First-principles data

Task: estimate the ωB97M-V//ωB97X-D3(BJ) result for the gas-phase dissociation LaCl3(OMe2)⁻ → LaCl3⁻ + Me2O (remark: not checked against measurements).
Answer: dissociation energy at 0 K 0.40 eV

Q: What does DFT-HSE06 give for nitrogen substituting for oxygen in amorphous InGaZnO4 generated with a cooling rate of 3 K/ps (host O site with Ga/Zn/Zn/In neighbours originally at 1.85/1.97/2.14/2.21 Å, E_F at CB minimum, w.r.t. ½N2 and ½O2) (remark: a learned potential made the glass; not checked against measurements, and a related check on crystals missed; a single hole may be bound too weakly; one site in one model)?
A: The formation energy (charge 0) is 4.69 eV.

Task: estimate the HSE06 (partly with r2SCAN force constants) + T-matrix and Boltzmann transport result for In on the Ge site (In_Ge) in rutile germanium oxide (-1 charge state, 1 × 10²⁰ defects per cm³, excluding phonon scattering by free carriers) (remark: the same calculation in r2SCAN missed its lab check on dopants that give free carriers; the defect's scattering is probably a little low).
Answer: mean phonon-defect scattering rate from the force-constant change alone (1.5 THz) 0.22 ns⁻¹, mean phonon-defect scattering rate from the force-constant change alone (2 THz) 0.65 ns⁻¹, mean phonon-defect scattering rate from the force-constant change alone (3 THz) 4.7 ns⁻¹, mean phonon-defect scattering rate from the force-constant change alone (4 THz) 67 ns⁻¹, mean phonon-defect scattering rate from the force-constant change alone (6 THz) 58 ns⁻¹ and mean phonon-defect scattering rate from the force-constant change alone (8 THz) 79 ns⁻¹

Q: What does r2SCAN (VASP) give for interstitial Cu at the I3 (T2) stacking fault on (0001) in elemental silicon (Si) (P63/mmc) (net charge +1, measured from its minimum-energy position in the bulk) (remark: not checked against measurements)?
A: The site energy (4.7 Å from the fault's middle, beside 6 Si) is 0.062 eV, the site energy (12.6 Å from the fault's middle, beside 6 Si) is 0.217 eV, the site energy (12.7 Å from the fault's middle, beside 2 Si) is 0.011 eV, the site energy (12.7 Å from the fault's middle, beside 6 Si) is 0.072 eV and the site energy (15.8 Å from the fault's middle, beside 2 Si) is 0.009 eV.

Task: estimate the transition-state theory on RPBE//r2SCAN+rVV10 result for the reaction SiH4(g) → SiH3* + H* (dissociative adsorption) at the two atoms of one dimer (bare As and bare As) on clean (001) surface of GaAs in the c(4×4)β structure (at the center dimer of a dimer block, 1.28 nm² supercell) (remark: r2SCAN+rVV10 missed its lab check on barriers).
Answer: log10 of the rate of crossing the barrier in s⁻¹ (from the gas at 1 Torr, per free site, 400 °C) -10.4, log10 of the rate of crossing the barrier in s⁻¹ (from the gas at 1 Torr, per free site, 550 °C) -7.8 and log10 of the rate of crossing the barrier in s⁻¹ (from the gas at 1 Torr, per free site, 700 °C) -6.1

Task: estimate the ωB97M-V//ωB97X-D3(BJ) result for the gas-phase DEA reaction TiClI + e⁻ → TiI⁻ + Cl (remark: not checked against measurements).
Answer: thermochemical threshold energy at 0 K 3.69 eV

Q: What does transition-state theory on r2SCAN+rVV10 give for the reaction O-H* + AlMe3 → O-AlMe2* + CH4 (AlMe3 = trimethylaluminium) on non-crystalline SiO2 with 4.1 surface OH groups per square nanometer (1.45 nm² surface unit cell, gas-phase pressure of 10 Pa) (remark: this method missed its lab check on sticking probabilities; one patch of a glass that a learned potential made; the slab has a lower form)?
A: The log10 of the net rate per site in s⁻¹, ignoring competing reactions (150 °C) is 4.5, the log10 of the net rate per site in s⁻¹, ignoring competing reactions (250 °C) is 4.4, the log10 of the net rate per site in s⁻¹, ignoring competing reactions (350 °C) is 4.4 and the log10 of the net rate per site in s⁻¹, ignoring competing reactions (450 °C) is 4.3.

Task: estimate the DFT-PBEsol result for Sr and Hf co-doped wurtzite AlN (25% and 25% of cation sites, respectively) (zero stress, one Al24Sr12Hf12N48 special quasirandom structure (SQS)) (remark: not checked against measurements).
Answer: lattice constant a 3.451 Å and lattice constant c 5.255 Å